First-principles data

a-InGaZnO₄ at a low density of 5.53 g/cm³, Zn atom (bonded to 4 O; to 5 O without the defect; 2.66 Å from the defect) at an O vacancy holding one H (charge -1; as H on metal; the missing O was bonded to 1 In, 1 Ga and 2 Zn; nearest metals Ga at 1.9 Å, Zn at 2.0 Å, In at 2.2 Å, Zn at 2.7 Å and Ga at 3.5 Å)
functional: r²SCAN
remark: such values missed their lab check; a learned potential made the glass; it may ionize in a larger cell; metals trap two of the electrons, and in HSE06 such forms are almost never as stable as charge +1
⁶⁷Zn quadrupolar coupling constant C_Q: -15.4 MHz
quadrupolar asymmetry parameter ηQ: 0.78